{"compound": "LaAuSi", "space_group": "P-6m2", "system": "point defect K_La, on 1 of 8 sublattice sites", "method": "DFT-PBEsol", "substitution energy [eV]": 2.56}